{"formula": "NbTe4", "sg": "P4/mcc", "case": "(100) surface, 19.5 Å film", "xc": "HISS+SOC", "surface formation energy [J m-2]": 0.10}
{"formula": "FeMn5", "sg": "P1", "xc": "r2SCAN meta-GGA", "V/N [Å^3/atom]": 10.3}
{"formula": "Cd2Mg2S7Zn3", "sg": "P1", "case": "neutral interstitial Mg, relative to the pure elements, supercell of 28 atoms", "xc": "r2SCAN meta-GGA", "E_form [eV]": 1.56}
{"formula": "AgPdS4", "sg": "P2/c", "case": "(010) surface, t_film = 3.9 Å", "xc": "HISS", "remark": "doubtful: it includes the strain energy of another functional's geometry", "surface formation energy [J m-2]": 0.09}
{"formula": "Ca5Se4Te", "sg": "I4/m", "case": "neutral Ca vacancy defect (next to 4 Se and 2 Te), 30-site supercell", "xc": "r2SCAN meta-GGA", "calculated largest eigenvalue gap in the neighborhood of the Fermi level [eV]": 2.463, "calculated electronic gap between occupied and empty levels [eV]": 0.000}
{"formula": "Sc3NiC4", "sg": "Immm", "xc": "MS-B86bl", "density of states within about 0.2 eV of the Fermi energy [states/eV per atom]": 0.238}
{"formula": "Mg3IrO6", "sg": "R-3", "xc": "vdW-DF-C09", "remark": "not the ground state; doubtful: the moment doesn't fit the electron count, so bands are partly filled on this k-mesh", "calculated electronic gap between occupied and empty levels [eV]": 0.000}
{"formula": "C4Ta2Ti3", "sg": "C2/m", "xc": "SCAN+rVV10", "remark": "doubtful: it includes the strain energy of another functional's geometry", "formation energy [eV atom⁻¹]": -0.90}